Simulation summary

We ran rev-vdW-DF2//r2SCAN+rVV10 on amorphous SiO₂ with 4.1 F per nm², with adsorbed OH (coverage 0.69 per nm², intact) (remark: not checked against measurements; one small patch, and a learned potential made the glass; the surface is metastable, as it has a lower form) and found that its adsorption energy (negative if bound) is -0.64 eV.